Relaxed structures from a DFT study of Sn on Hf's site next to Sr on Hf's site in HfO2 (P21/c)

They can include metastable forms, forms that only their symmetry keeps from distorting, and reference structures, such as a clean host or a free molecule. Many lattices were held, and may come from another functional. Learned potentials proposed many of the starting structures, and made any amorphous part.

A supercell with the defect (46 Hf, 96 O, 1 Sn and 1 Sr atoms, charge -1, net moment 1 μB), relaxed in HSE06:
144
Lattice="-4.2489 10.3633 -5.2169 4.2489 10.3633 5.2169 11.0918 -5.1816 -5.2374" pbc="T T T"
Sn 7.732 5.2 -8.747
O 6.176 6.451 -7.976
O 6.649 3.793 -7.704
O 6.644 9.01 -7.73
O 8.47 0.874 -7.039
O 3.358 6.034 -7.013
O 8.545 6.075 -7.046
O 8.427 11.262 -6.966
Hf 5.078 10.153 -6.755
Hf 5.056 4.966 -6.738
Hf 7.313 2.348 -6.282
Hf 2.194 7.565 -6.298
Hf 7.319 7.56 -6.315
O 3.932 3.423 -6.055
O 8.995 -1.677 -6.016
O 9.015 3.463 -6.037
O -1.194 8.642 -6.011
O 3.923 8.632 -6.035
O 9.03 8.631 -6.042
O 10.685 -3.755 -5.54
O 10.833 1.304 -5.368
O 5.743 6.438 -5.355
O 0.759 11.472 -5.381
O 5.745 1.242 -5.333
O 0.632 6.422 -5.335
O 10.843 6.453 -5.295
O 5.736 11.613 -5.333
O 10.855 11.663 -5.345
O 6.222 3.928 -5.126
O 1.129 9.035 -5.086
O 6.229 9.102 -5.121
O -2.787 11.986 -4.541
O 8.048 1.72 -4.413
O 2.945 6.911 -4.424
O 8.04 6.907 -4.43
O 2.955 12.093 -4.408
O 8.019 12.113 -4.394
Hf 9.767 2.814 -4.154
Hf 9.734 13.153 -4.155
Hf 9.798 -2.35 -4.148
Hf 4.661 2.803 -4.144
Hf -0.435 7.964 -4.131
Hf 4.67 7.978 -4.143
Hf 9.768 7.992 -4.139
Sr -0.619 13.004 -4.083
Hf 4.654 13.172 -4.141
Hf 6.87 0.209 -3.686
Hf 11.98 0.252 -3.694
Hf 1.78 5.4 -3.714
Hf 6.872 5.388 -3.704
Hf 11.981 5.418 -3.697
Hf 1.803 10.564 -3.686
Hf 6.872 10.57 -3.7
Hf 11.97 10.583 -3.709
Hf 6.883 15.769 -3.703
O 3.517 4.354 -3.489
O 8.597 -0.867 -3.422
O 8.601 4.325 -3.432
O -1.555 9.519 -3.405
O 3.512 9.481 -3.418
O 8.598 9.506 -3.429
O 3.485 14.682 -3.423
O 8.601 14.683 -3.419
O 5.304 1.33 -2.743
O 10.389 1.356 -2.725
O 0.189 6.493 -2.734
O 5.318 6.511 -2.732
O 10.421 6.527 -2.713
O 5.333 11.699 -2.737
O 10.4 11.69 -2.73
O 5.318 16.881 -2.728
O 0.628 3.871 -2.566
O 0.334 11.536 -2.551
O 5.792 -1.341 -2.5
O 5.796 3.828 -2.546
O 10.904 3.861 -2.511
O 0.695 8.971 -2.488
O 5.811 9.015 -2.508
O 10.894 9.032 -2.49
O 5.796 14.212 -2.512
O 0.739 14.279 -2.388
O 2.51 0.855 -1.815
O 7.618 0.859 -1.816
O 7.614 6.037 -1.817
O 2.506 6.057 -1.825
O 12.736 6.069 -1.821
O 7.607 11.205 -1.797
O 2.615 11.281 -1.815
O 2.527 16.443 -1.813
Hf 4.237 -0.235 -1.533
Hf 4.226 4.928 -1.53
Hf -0.902 4.988 -1.528
Hf 9.33 4.966 -1.534
Hf -0.81 10.143 -1.477
Hf 4.246 10.145 -1.529
Hf 9.326 10.137 -1.528
Hf 4.226 15.335 -1.549
Hf -0.911 15.352 -1.537
Hf 1.309 2.413 -1.246
Hf 6.428 2.38 -1.071
Hf 11.522 2.39 -1.089
Hf 1.35 7.541 -1.087
Hf 6.432 7.531 -1.082
Hf 11.556 7.573 -1.075
Hf 1.338 12.742 -1.089
Hf 6.443 12.736 -1.1
Hf 1.355 17.909 -1.093
O 2.968 3.468 -1.01
O 8.197 3.433 -0.828
O 13.273 3.457 -0.821
O 8.16 8.613 -0.823
O 3.056 8.652 -0.805
O 3.063 13.838 -0.808
O 4.834 6.449 -0.113
O 9.993 6.434 -0.116
O 4.901 11.615 -0.133
O 5.444 3.978 0.006
O 10.477 3.941 0.108
O 0.226 3.994 0.081
O 0.25 9.131 0.124
O 5.368 9.099 0.114
O 10.453 9.099 0.114
O 5.376 14.286 0.086
O 0.199 19.573 0.146
O 0.221 14.299 0.154
O 7.169 6.876 0.791
O 12.306 6.916 0.806
O 2.036 6.967 0.821
O 2.078 12.082 0.796
O 7.184 12.095 0.803
O 2.056 17.286 0.814
Hf 3.78 13.188 1.046
Hf 3.793 7.981 1.078
Hf 8.881 7.964 1.068
Hf 5.962 5.337 1.511
Hf 6.028 10.572 1.503
O 2.613 9.504 1.807
O 7.735 9.48 1.782
O 2.582 14.671 1.804
O 2.573 4.515 1.86
O 4.461 11.696 2.425
O 4.449 6.539 2.502
O 4.924 9.031 2.731
Hf 3.339 10.123 3.661
